At the ωB97M-V//ωB97X-D3(BJ) level, the initial complex formed between Ti(NH2)2Br2 and NH3 in the gas phase before protolytic cleavage to Ti(NH2)3Br and HBr (calculated as a singlet) (remark: not checked against measurements) shows an enthalpy minus the summed enthalpies of the isolated reactants, all at 298 K of -62.4 kJ/mol. According to PBE0-D3(BJ)//ωB97X-D3(BJ), the pre-reaction complex of the gas-phase protolysis InCl3 + CH3CH(CH3)OH → In(CH3CH(CH3)O)Cl2 + HCl (calculated as a singlet) (remark: not checked against measurements) has an enthalpy minus the summed enthalpies of the isolated reactants, all at 298 K of -97.8 kJ/mol. According to PBE0-D3(BJ)//ωB97X-D3(BJ), the entrance-channel complex of the gas-phase RuCl2(CO)3 + Zn(C2H5)2 → Ru(C2H5)Cl(CO)3 + Zn(C2H5)Cl exchange reaction (calculated as a singlet) (remark: not checked against measurements) has an enthalpy minus the summed enthalpies of the isolated reactants, all at 298 K of -54.9 kJ/mol. According to r²SCAN-D4//ωB97X-D3(BJ), the product complex of the gas-phase ligand exchange Ta(N(CH3)2)5 + Al(CH3)3 → Ta(N(CH3)2)4(CH3) + Al(N(CH3)2)(CH3)2 (singlet) (remark: not checked against measurements) has an enthalpy minus the summed enthalpies of the isolated reactants, all at 298 K of -75.6 kJ/mol.